Calculated properties

With rev-vdW-DF2, we obtain for the reaction Ti(N(CH3)2)2Cl2* → Ti(N(CH3)2)2Cl* + Cl* on Si-terminated C54-TiSi2(111) precovered with 8.8 Si per nm² (1.36 nm² cell) (remark: DFT didn't follow the whole path) a Ti-Cl distance in the transition state (breaking bond) of 2.55 Å, a magnitude of the transition state's imaginary frequency (rigid slab) of 20 cm-1, a net Bader charge on the adsorbate in the transition state of -0.11 e and a zero-point correction to the forward barrier of -0.06 eV.